In2PAs (space group P3m1), -1.2% biaxial strain parallel to (0001); DFT (PBEsol) (remark: without LO-TO splitting); highest Γ-point phonon frequency: 325 cm^-1
Ni2SnO4 (space group Fd-3m), lattice parameters set to Ni2GeO4 values; r2SCAN meta-GGA (remark: without LO-TO splitting); highest Γ-point phonon frequency: 791 cm^-1